DFT results

| Compound | Case | Theory | Remark | Result |
|---|---|---|---|---|
| hydroxylated α-cristobalite SiO2(101) (single silanols, 4.9 OH/nm²) | reaction O-InMe2* + H2O2 → O-InMe(OMe)* + H2O (oxidant's insertion; following O-H* + InMe3 → O-InMe2* + CH4; the grafted In is bonded to one O and one OH of the surface), computational cell spanning 1.63 nm^2 | rev-vdW-DF2//r2SCAN+rVV10 | not checked against measurements; other bonds change too | ΔE_rxn (separated reactants → separated products) -2.64 eV; relative energy of the adsorbed product state before desorption (separated reactants = 0) -3.14 eV; energy of desorption of the volatile reaction product 0.50 eV |
| reaction Si3H8* + Cl* → SiH3SiH2SiH2* + HCl* on Ru/Si-terminated CsCl-type RuSi(110) precovered with 7.2 Cl per nm² | periodic surface cell of 0.97 square nanometres | RPBE//rev-vdW-DF2 | not checked against measurements; the surface itself rearranges; the layer rearranges into a higher form than its reference, and a lower one may exist; it may split as it lands; an adsorbed state may be short-lived | reaction energy with each species adsorbed separately 1.11 eV |